Formula; Symmetry; System; Functional; Static permittivity entered in the AMSET transport calculation; Effective polar phonon energy [meV]
thallium bismuth selenide; No. 166; -; phonons at Γ and the response to a field (r²SCAN+rVV10); 84.9; 17
ScBi₃O₆; No. 148; -; phonons at Γ and the response to a field (r²SCAN+rVV10); 31.5; 52
germanium diselenide; No. 43; -; phonons at Γ and the response to a field (r²SCAN); 7.7; 22
Zn₂MgSe₃; No. 36; temperature: 600, bands: hse06, carriers: electrons, doping: 19; phonons at Γ and the response to a field (r²SCAN+rVV10); 8.2; 34
Ruddlesden-Popper barium orthostannate; No. 139; -; phonons at Γ and the response to a field (r²SCAN); 17.3; 52
Lu2MoO6; C2/c; -; phonons at Γ and the response to a field (r²SCAN); 18.0; 55
α-germanium selenide; No. 62; -; phonons at Γ and the response to a field (r²SCAN+rVV10); 19.1; 26
AgHoBaSe₃; No. 63; temperature: 300, carriers: holes, doping: 19; phonons at Γ and the response to a field (r²SCAN+rVV10); 15.5; 21
InGeO3; P-31m; -; phonons at Γ and the response to a field (r²SCAN); 8.8; 63
Cu₂SiTe₃; No. 9; temperature: 600, bands: hse06, carriers: holes, doping: 19; phonons at Γ and the response to a field (r²SCAN+rVV10); 15.6; 28
Pb₂Te₃; No. 15; -; phonons at Γ and the response to a field (r²SCAN+rVV10); 75.1; 12
Bi₂Se₂S; No. 166; -; phonons at Γ and the response to a field (r²SCAN+rVV10); 55.1; 26